Computed values

| compound | space group | functional | result |
|---|---|---|---|
| Sn2In3PtCa3 | P-62m | r2SCAN | theoretical band gap in the presence of spin-orbit coupling 0.00 eV |
| Mg2Ca4Ba | Cmmm | r2SCAN | density of states at the Fermi level 1.11 per eV per atom |
| BiYO3 | C2/m | r2SCAN | enthalpy of formation -2.52 eV/atom |
| C18H13Br3N2O | P-1 | r2SCAN+rVV10 | m*_h (20° off [11−1]) 12 m0; m*_h (5° off [1−11]) 16 m0; m*_h (7° off [011]) 44 m0 |